Computed values

r2SCAN run on SnPdZr [No. 62], (101) surface plane finished: surface formation energy = 1.47 J m⁻²
r2SCAN run on Sn2Au3Ca [No. 62], (201) surface plane finished: surface formation energy = 0.63 J m⁻²
r2SCAN+rVV10 run on Sb2TeS5 [No. 11], (10-1) surface plane finished: surface formation energy = 0.20 J m⁻²
r2SCAN run on AuFe [No. 123], (100) surface plane finished: surface formation energy = 1.45 J m⁻²
r2SCAN run on Ga3GeCN3 [No. 6], (010) surface plane (remark: may be polar) finished: surface formation energy = 2.26 J m⁻²
r2SCAN run on Mg11Zn24GeO36 [Fmm2], (010) surface finished: surface formation energy = 1.00 J m⁻²
r2SCAN run on Rh2TiHf [No. 123], (114) surface plane finished: surface formation energy = 2.00 J m⁻²
r2SCAN+rVV10 run on SnIn2ZnSb4 [No. 121], (110) surface plane finished: surface formation energy = 0.60 J m⁻²